- Pd3Al2Sn3 (R-3m): rev-vdW-DF2 density of electronic states g(E) within roughly 0.2 eV on either side of the Fermi level 0.362 states/eV per atom
- Ba3IrO6 (Fm-3m): vdW-DF-C09 density of electronic states g(E) within roughly 0.2 eV on either side of the Fermi level 0.423 states/eV per atom, spin polarization around the Fermi energy 48.88 %, max. atomic spin moment ms 1.294 μ_B
- CuTe5 (#65): HSE density of electronic states g(E) within roughly 0.2 eV on either side of the Fermi level 0.255 states/eV per atom
- Pd2SrGeP (#107): r²SCAN density of electronic states g(E) within roughly 0.2 eV on either side of the Fermi level 0.422 states/eV per atom
- Sn4CuPd2Ni (#12), -1.2% [001] uniaxial strain: r²SCAN density of electronic states g(E) within roughly 0.2 eV on either side of the Fermi level 0.444 states/eV per atom, strain energy Es 0.581 meV atom⁻¹, uniaxial stress σ (positive in tension) -0.811 GPa
- Ni4Ti3 (#139): HSE density of electronic states g(E) within roughly 0.2 eV on either side of the Fermi level 0.629 states/eV per atom
- GaNiSc (#189), -3% [1-100] uniaxial strain: GGA-PBEsol (remark: doubtful) density of electronic states g(E) within roughly 0.2 eV on either side of the Fermi level 0.690 states/eV per atom, strain energy Es 5.231 meV atom⁻¹
- W5Mo2 (#166): r²SCAN density of electronic states g(E) within roughly 0.2 eV on either side of the Fermi level 0.445 states/eV per atom, Hill-averaged shear modulus GH 147.9 GPa, E_VRH 382.0 GPa, C11 496.9 GPa, C12 206.0 GPa, C13 215.5 GPa
- Y5P4S (#71): PBEsol+U+SOC density of electronic states g(E) within roughly 0.2 eV on either side of the Fermi level 0.177 states/eV per atom
- NiCoRe6 (#187), constrained to the Cu6CoNi lattice: GGA-PBEsol density of electronic states g(E) within roughly 0.2 eV on either side of the Fermi level 0.681 states/eV per atom
- VNb2Se4Te2 (#156): DFT-LDA density of electronic states g(E) within roughly 0.2 eV on either side of the Fermi level 0.931 states/eV per atom, spin polarization around the Fermi energy 3.39 %, max. atomic spin moment ms 0.699 μ_B
- CoMoTa (#107): DFT-LDA density of electronic states g(E) within roughly 0.2 eV on either side of the Fermi level 1.417 states/eV per atom, Fermi velocity averaged over the Fermi surface 2.602 10⁵ m/s, spin polarization around the Fermi energy 0.47 %, max. atomic spin moment ms 0.773 μ_B
- Mn3Fe5 (#139): GGA-PBEsol density of electronic states g(E) within roughly 0.2 eV on either side of the Fermi level 1.170 states/eV per atom, spin polarization around the Fermi energy 52.66 %, Hill-averaged shear modulus GH 105.5 GPa, E_VRH 277.3 GPa, C11 434.8 GPa, C12 93.53 GPa
- Mg6FeGe2 (#189), -4.5% (11-20) biaxial strain, out-of-plane dimension fixed: GGA-PBEsol density of electronic states g(E) within roughly 0.2 eV on either side of the Fermi level 0.320 states/eV per atom, spin polarization around the Fermi energy -3.35 %, max. atomic spin moment ms 1.695 μ_B, strain energy Es 36.71 meV atom⁻¹, mean in-plane stress σ∥ (positive = tensile) -8.032 GPa
- PtCuNi (#74), at a pressure of 4.5 GPa: GGA-PBEsol density of electronic states g(E) within roughly 0.2 eV on either side of the Fermi level 1.228 states/eV per atom, spin polarization around the Fermi energy -55.97 %, max. atomic spin moment ms 0.461 μ_B
- SnFe3 (#194), +1% (10-10) biaxial strain, out-of-plane dimension fixed: HSEsol density of electronic states g(E) within roughly 0.2 eV on either side of the Fermi level 0.318 states/eV per atom, spin polarization around the Fermi energy -22.87 %, max. atomic spin moment ms 3.030 μ_B; vs lab value: unstrained SnFe3 (D0_19, P63/mmc): ordered moment 2.27 μB (for Fe, 77 K)
- SrIrGe3 (I4mm), +0.75% uniaxial strain along [110]: GGA-PBEsol density of electronic states g(E) within roughly 0.2 eV on either side of the Fermi level 0.335 states/eV per atom, strain energy Es 0.353 meV atom⁻¹, uniaxial stress σ (positive in tension) 0.779 GPa
- In3CuLu4 (#123), +2.4% (001) biaxial strain, out-of-plane dimension fixed: SG4 (remark: doubtful) density of electronic states g(E) within roughly 0.2 eV on either side of the Fermi level 0.697 states/eV per atom
- AlRh2Ta (#123): rev-vdW-DF2 density of electronic states g(E) within roughly 0.2 eV on either side of the Fermi level 0.512 states/eV per atom, Fermi velocity averaged over the Fermi surface 5.844 10⁵ m/s
- Zn4Ru2Y3 (#12), (001) in-plane biaxial strain of +2%: GGA-PBEsol density of electronic states g(E) within roughly 0.2 eV on either side of the Fermi level 0.577 states/eV per atom, strain energy Es 5.716 meV atom⁻¹, mean in-plane stress σ∥ (positive = tensile) 2.475 GPa
- Ga5CoU (#123), +1.5% (001) biaxial strain, out-of-plane dimension fixed: GGA-PBEsol density of electronic states g(E) within roughly 0.2 eV on either side of the Fermi level 0.656 states/eV per atom, strain energy Es 6.261 meV atom⁻¹, mean in-plane stress σ∥ (positive = tensile) 3.906 GPa
- BiInHf6 (#200): r2SCAN+rVV10 density of electronic states g(E) within roughly 0.2 eV on either side of the Fermi level 1.105 states/eV per atom
- IrRe3 (#221), constrained to the Mn3Ir lattice: HSE density of electronic states g(E) within roughly 0.2 eV on either side of the Fermi level 0.581 states/eV per atom, Fermi velocity averaged over the Fermi surface 6.860 10⁵ m/s
- Ga5NAs3Bi (R3m): HSE density of electronic states g(E) within roughly 0.2 eV on either side of the Fermi level 0.099 states/eV per atom
- Mg2LaSmCu4 (P-6m2), +1% uniaxial strain along [0001]: GGA-PBEsol (remark: doubtful) density of electronic states g(E) within roughly 0.2 eV on either side of the Fermi level 1.703 states/eV per atom
- CoFeVTi (#216): GGA-PBEsol density of electronic states g(E) within roughly 0.2 eV on either side of the Fermi level 0.959 states/eV per atom, Fermi velocity averaged over the Fermi surface 2.356 10⁵ m/s, spin polarization around the Fermi energy 58.42 %, max. atomic spin moment ms 1.033 μ_B
- TlMg5Ag4 (#123): r²SCAN density of electronic states g(E) within roughly 0.2 eV on either side of the Fermi level 0.274 states/eV per atom
- Fe3CoNi4 (P4/mmm): N12 density of electronic states g(E) within roughly 0.2 eV on either side of the Fermi level 0.800 states/eV per atom, spin polarization around the Fermi energy -52.69 %, max. atomic spin moment ms 2.492 μ_B
- CoPrC2 (#9): PBEsol+SOC density of electronic states g(E) within roughly 0.2 eV on either side of the Fermi level 1.783 states/eV per atom, max. atomic spin moment ms 1.733 μ_B, magnitude of the largest atomic orbital magnetic moment 1.295 μ_B
- PtAg9 (#47): GGA-PBEsol (remark: doubtful: the k-mesh, or the interpolation on it, may be too coarse) density of electronic states g(E) within roughly 0.2 eV on either side of the Fermi level 0.312 states/eV per atom
- Ag4TiMg (#65), -1.5% [100] uniaxial strain: r²SCAN density of electronic states g(E) within roughly 0.2 eV on either side of the Fermi level 0.429 states/eV per atom, strain energy Es 1.878 meV atom⁻¹, uniaxial stress σ (positive in tension) -2.471 GPa
- Mo4W2Ta3 (#164): optPBE-vdW (remark: doubtful) density of electronic states g(E) within roughly 0.2 eV on either side of the Fermi level 0.511 states/eV per atom